When OTi₄ [Pmmm] is calculated with r²SCAN, the ΔHf is -1.22 eV per atom.